r2SCAN run on Rb2IrF6 [Fm-3m], neutral Rb vacancy, 36-atom cell (remark: doubtful: the average over energy may be far from the value at the Fermi level itself, and can even change the other way) finished: average DOS within approximately ±0.4 eV of the Fermi level = 0.485 states/eV per atom, degree of spin polarisation around EF = -96.75 %
vdW-DF-cx run on Co2NiCu3 intermetallic [P3m1, No. 156] finished: average DOS within approximately ±0.4 eV of the Fermi level = 0.933 states/eV per atom, maximum local spin moment = 1.581 μ_B
PBEsol run on ScRbGeBr6 [P312, No. 149], (11-20) surface, 3.5-Å-thick slab finished: ionization potential = 6.25 eV
vdW-DF run on La2Ni3 intermetallic [Cmce, No. 64], (110) surface, 4.4-Å-thick slab finished: average DOS within approximately ±0.2 eV of the Fermi level = 0.970 states/eV per atom